Computed values

Q: What does r²SCAN give for the Bi_Ta defect in A15 Ta₃Sn (1 in 24)?
A: The unit-cell edge length a is 5.320 Å, the mean distance between the dopant and its 14 nearest neighbours is 3.177 Å and the lattice volume change on a per-atom basis is 1.560 %.

Q: What does MACE-MPA-0 (machine-learned potential) give for MnNiCu2 (I4/mmm)?
A: The isotropic shear modulus μ (Hill approximation) is 60.86 GPa, the VRH-averaged elastic modulus E is 160.7 GPa, the c11 is 187.4 GPa, the c12 is 145.8 GPa, the c13 is 118.2 GPa and the c33 is 204.1 GPa.

Q: What does PET-MAD-S 1.6 (machine-learned potential) give for CaMg₂CdTe₂Se₂ (I4/mmm)?
A: The c44 is 29.47 GPa, the ω_max(Γ) of the simulation cell is 215.6 cm⁻¹, the Poisson's ratio (Voigt–Reuss–Hill average) is 0.252, the longitudinal wave speed c_L in a polycrystal is 4.354 km s⁻¹, the polycrystalline transverse sound velocity is 2.509 km s⁻¹ and the Debye temperature from elastic constants is 281.2 K.

Q: What does BEEF-vdW give for the (11-20) surface of Ir3Co (R-3m) (4.0 Å film)?
A: The work function φ is 4.99 eV.

Q: What does LDA give for Ta₂VSi₂ (P4/mbm)?
A: The density of states within about 0.4 eV of the Fermi energy is 0.653 states/eV per atom.

Task: estimate the PBEsol result for the Sn_Sb defect in ordered AlAs₀.₇₅Sb₀.₂₅ (I2₁2₁2₁) (1 in 4) (remark: doubtful).
Answer: total magnetization of the cell 0.174 μB and maximum spin magnetic moment on a single atom 0.031 μB

Q: What does r²SCAN give for the Ga_Ni defect in CrB-type nickel monoboride (1 in 12)?
A: The ΔE_sub is 2.81 eV.

Q: What does r²SCAN+SOC give for GaAl₂PSb₂ (Cm)?
A: The theoretical width of the largest electronic gap close to E_F is 0.954 eV and the theoretical ε(lowest unoccupied) − ε(highest occupied) is 0.954 eV.